Simulation summary

r2SCAN ΔSCF on r2SCAN+rVV10 geometries run on clean (-111)-oriented monoclinic HfO2 surface, Cl atom (bonded to Hf of the surface) of the adsorbed product of the step TiCl3* → TiCl2* + Cl* (earlier: TiCl4 dissociates at its bond to Cl), adsorbed at a surface density of 0.76 × 10¹⁴ per cm² (remark: its lab check passed, but had no case like this; the product may have lower forms) finished: Cl 2p3/2 BE (vs. E_vac of the adsorbate-free surface, one-point calibration to experiment) = 203.35 eV